With PET-MAD-S 1.6 (machine-learned potential), we obtain for Ag2Te2Se (space group No. 12) a shear modulus (Hill average) of 8.18 GPa, a Young's modulus (Hill average) of 23.41 GPa, a Poisson's ratio (Hill average) of 0.431, a longitudinal speed of sound in a polycrystal of 3.137 km/s, a transverse speed of sound in a polycrystal of 1.093 km/s and an elastic Debye temperature of 123.8 K.

With r2SCAN, we obtain for Ti2NbV2Fe (space group C2/m) a lowest optical phonon at the zone centre (negative if imaginary) of 126.1 cm⁻¹.

With r2SCAN, we obtain for SrBaAgBi (space group No. 216) (remark: doubtful: the gap is so narrow that the bands may be inverted) a mean electron mass of 0.14 electron masses.

With vdW-DF3-opt2, we obtain for Cu2AgB (space group No. 160) (remark: doubtful) a mean Fermi velocity of 5.644 10⁵ m/s.

Calculations on V3Mo5 (space group No. 123) with PBEsol yield a resistivity at 300 K of 5.1 μΩ cm.

With PBEsol, we obtain for TiIrGe (space group No. 216) a lowest optical phonon at the zone centre (negative if imaginary) of 162.4 cm⁻¹.

With r2SCAN, we obtain for TaCu3 (space group Pm-3m) (remark: without LO-TO splitting) a top optical phonon of 177 cm⁻¹.

Calculations on Al5N2P3 (space group No. 160) (under uniaxial strain of -2.4% in the [11-20] direction) with PBEsol yield an energy relative to the unstrained cell of 4.006 meV/atom and a uniaxial stress, positive in tension of -3.476 GPa.

Calculations on InGa3NAs3 (space group No. 38) with LDA (remark: doubtful: it includes the strain energy of another functional's geometry) yield an energy of formation of -0.08 eV per atom.

With SevenNet-0 (machine-learned potential), we obtain for PbTiTeO6 (space group No. 149) (remark: without LO-TO splitting) a top optical phonon of 617 cm⁻¹.

Calculations on Ti3Ag2NiGaAl2 (space group No. 38) with SevenNet-0 (machine-learned potential) (remark: doubtful: it relaxed to a cell whose proportions differ from the given one's by over 8%) yield a shear modulus (Hill average) of 26.38 GPa, a Young's modulus (Hill average) of 73.69 GPa, a Poisson's ratio (Hill average) of 0.397, a longitudinal speed of sound in a polycrystal of 4.925 km/s, a transverse speed of sound in a polycrystal of 2.036 km/s and an elastic Debye temperature of 273.9 K.

Calculations on Ca3InO (space group No. 221) with PBEsol yield a bulk modulus of 53 GPa.